Calculated properties

HSE06 run on HfO2/Ge(001) interface, Hf atom (bonded to 7 O at 1.97 to 2.82 Å and 1 Cl at 3.03 Å; bonded to the added Cl; 2.0 Å into the amorphous HfO2 from the interface) at a Ge dangling bond (backed by three Ge) with added Cl (charge 0; 0.2 Å into the amorphous HfO2 from the interface) in a stack (remark: one small model of the interface; includes a wider rearrangement of the stack) finished: ground-state Hf partial charge from intrinsic atomic orbitals = 1.53 e